First-principles data

Calculations on YScAl<sub>2</sub>N<sub>4</sub> (Pmm2) (biaxial ε<sub>∥</sub> = -3%, (001) plane) with PBE yield an average volume per atom of 10.4 A^3/atom.
Calculations on TiGe<sub>3</sub>O<sub>8</sub> (Immm) with HSE06 yield a theoretical energy band gap of 3.43 eV.
With PBEsol, we obtain for ordered Cd<sub>0.5</sub>Zn<sub>0.5</sub>S (P3m1) (under uniaxial strain of -3.6% in the [1-100] direction, other dimensions fixed) a mean NN distance of 2.343 Å, a distance from zinc to the closest atom in its first coordination shell of 2.292 Å and a first-shell Zn bond distance (max.) of 2.348 Å.
Calculations on SnPbSi (Cm) (in the SnGeSi lattice) with PBE yield a mean NN distance of 2.419 Å and a mean distance between the lead site and the 4 closest atoms of 2.664 Å.
With PBE+D3(BJ), we obtain for ordered Hf<sub>0.5</sub>Zr<sub>0.5</sub>Cl<sub>4</sub> (P2) (biaxial ε<sub>∥</sub> = +3%, (001) plane) (remark: doubtful) a CBM effective mass of 6.36 m_0.
Calculations on V4AlC3 MAX phase (P63/mmc) (+3% biaxial strain in the (0001) plane) with PBEsol yield an electronic density of states near the Fermi level (within about 0.4 eV) of 0.507 states/eV per atom.
With PBE+D3, we obtain for wurtzite CdTe (P6<sub>3</sub>mc) a harmonic mean of the directional hole effective masses of 0.172 m_0, a modulus of rigidity (Hill average) of 12.08 GPa, an E<sub>VRH</sub> of 32.85 GPa, a C<sub>11</sub> of 56.03 GPa and a C<sub>12</sub> of 33.12 GPa. Measurements on CdTe (F-43m) find a hole mass of 0.72 m_e and a shear modulus of 14.2 GPa. Measurements on CdTe (zincblende, F-43m) find a Young's modulus of 37 GPa.
Calculations on Li<sub>2</sub>TiO<sub>3</sub> (C2/c) with PBEsol yield a static relative permittivity of 103.9. Measurements on Li2TiO3 (phase not stated) find a static permittivity of 24.01 (ceramic, microwave, sintered with LiF aid at 950 C).
With PBEsol, we obtain for Nb<sub>4</sub>CN<sub>3</sub> (Pmm2) (P = 6 GPa) an electronic density of states near the Fermi level (within about 0.2 eV) of 0.380 states/eV per atom.
Calculations on Hf<sub>3</sub>SiNb<sub>2</sub>N<sub>6</sub> (P-3m1) with PBE yield a theoretical energy band gap of 0.00 eV.
Calculations on Sn3Ge5 (P3m1) with PET-OMat-S (machine-learned potential) yield an average volume per atom of 28.5 A^3/atom.
With PBE, we obtain for AgCu<sub>2</sub>Al<sub>3</sub> (P4/mmm) (remark: doubtful: it includes the strain energy of another functional's geometry) a heat of formation of -0.09 eV per atom.
With PET-MAD-S 1.6 (machine-learned potential), we obtain for YLuO<sub>3</sub> (P-3m1) (biaxial ε<sub>∥</sub> = +0.5%, (0001) plane) a strain-induced change in total energy of 0.657 meV per atom and an avg. in-plane stress (+ = tension) of 1.583 GPa.
With PBE, we obtain for ZrNbTi<sub>2</sub>Si<sub>4</sub> (Pmmm) an electronic density of states near the Fermi level (within about 0.2 eV) of 0.551 states/eV per atom.
Calculations on ordered GaAs<sub>0.75</sub>Sb<sub>0.25</sub> (Pmm2) with PET-OMat-S (machine-learned potential) yield an average volume per atom of 25.3 A^3/atom.
With SevenNet-l3i5 (machine-learned potential), we obtain for Pb<sub>3</sub>SnTi<sub>2</sub>O<sub>9</sub> (P4mm) a heat of formation of -2.01 eV per atom.